Simulation summary

amorphous SiOCN with 11% H (modelled as Si40O40N18C10H14), reaction Si-C + H2S → Si-SH + H-C of one molecule with one Si-C bond, at one 1.88 Å bond picked as typical, with the attacked Si bonded to 2 O, 1 N and 1 C, and the leaving C to 4 Si at angles of 105°, 111° and 122° to the bond
functional: r2SCAN+rVV10
remark: this method missed its lab check on reaction energies; the glass is a bond-switching model
ΔrG at 25 °C and gas partial pressures of 1 bar each: 1.48 eV
ΔrG at 400 °C and gas partial pressures of 1 bar each: 2.15 eV
ΔrG at 900 °C and gas partial pressures of 1 bar each: 3.01 eV

densified amorphous SiO2, reaction Si-O + NH3 → Si-NH2 + H-O of one molecule with one Si-O bond, at one 1.62 Å bond picked as typical, with the attacked Si bonded to 4 O, and the leaving O to 2 Si at an angle of 125° to the bond
functional: r2SCAN+rVV10
remark: this method missed its lab check on reaction energies; the glass is a bond-switching model; other bonds change too
ΔrG at 25 °C and gas partial pressures of 1 bar each: 1.89 eV
ΔrG at 400 °C and gas partial pressures of 1 bar each: 2.55 eV
ΔrG at 900 °C and gas partial pressures of 1 bar each: 3.37 eV

SrTiO₃ with an amorphous structure, reaction Ti-O + H2 → Ti-H + H-O of one molecule with one Ti-O bond, attack on Ti with 5 O ligands, at one bond of length 1.98 Å selected for a low TS, leaving O attached to 3 Ti and 1 Sr at 96°, 107° and 156° relative to the bond
functional: r2SCAN+rVV10
remark: this method missed its lab check on reaction energies; a learned potential made the glass; other bonds change too; the search is unsure in glasses with a metal; reducing the cations instead may be far more favourable; the attacked bond doesn't fully break
ΔrG at 25 °C and gas partial pressures of 1 bar each: 0.76 eV
ΔrG at 400 °C and gas partial pressures of 1 bar each: 1.26 eV
ΔrG at 900 °C and gas partial pressures of 1 bar each: 1.94 eV

amorphous CaMgSi2O6, reaction Mg-O + NH3 → Mg-NH2 + H-O of one molecule with one Mg-O bond, at one 2.19 Å bond picked as typical, with the attacked Mg bonded to 6 O, and the leaving O to 1 Si, 2 Mg and 1 Ca at angles of 93°, 113° and 138° to the bond
functional: r2SCAN+rVV10
remark: this method missed its lab check on reaction energies; a learned potential made the glass; other bonds change too; the search is unsure in glasses with a metal
ΔrG at 25 °C and gas partial pressures of 1 bar each: 2.05 eV
ΔrG at 400 °C and gas partial pressures of 1 bar each: 2.70 eV
ΔrG at 900 °C and gas partial pressures of 1 bar each: 3.52 eV

In₂O₃ with an amorphous structure, reaction In-O + NH3 → In-NH2 + H-O of one molecule with one In-O bond, one typical reaction site, bond length 2.16 Å, first shell of the attacked In: 6 O, of the leaving O: 4 In at 100°, 110° and 127° to the bond
functional: r2SCAN+rVV10
remark: this method missed its lab check on reaction energies; a learned potential made the glass; other bonds change too; the search is unsure in glasses with a metal
ΔrG at 25 °C and gas partial pressures of 1 bar each: 2.53 eV
ΔrG at 400 °C and gas partial pressures of 1 bar each: 3.21 eV
ΔrG at 900 °C and gas partial pressures of 1 bar each: 4.08 eV

Si₄₆N₃₂C₂₆H₂₈ model of a-SiCN:H at 21 at% H, reaction Si-C + H2 → Si-H + H-C of one molecule with one Si-C bond, scission of one 2.09 Å bond chosen for its low-lying transition state, with 2 N and 2 C around the attacked silicon and 1 H and 3 Si around the leaving carbon, whose other bonds lie 101°, 111° and 129° from it
functional: r2SCAN+rVV10
remark: this method missed its lab check on reaction energies; the glass is a bond-switching model; this glass's gap and easiest reactions may be those of defects
ΔrG at 25 °C and gas partial pressures of 1 bar each: 0.09 eV
ΔrG at 400 °C and gas partial pressures of 1 bar each: 0.61 eV
ΔrG at 900 °C and gas partial pressures of 1 bar each: 1.32 eV

GeS₂ with an amorphous structure, reaction S-S + HBr → S-Br + H-S of one molecule with one S-S bond, at one 2.06 Å bond picked for a low product, with the attacked S bonded to 1 S and 1 Ge, and the leaving S to 1 S and 1 Ge at an angle of 114° to the bond
functional: r2SCAN+rVV10
remark: this method missed its lab check on reaction energies; a learned potential made the glass
ΔrG at 25 °C and gas partial pressures of 1 bar each: -0.13 eV
ΔrG at 400 °C and gas partial pressures of 1 bar each: 0.40 eV
ΔrG at 900 °C and gas partial pressures of 1 bar each: 1.08 eV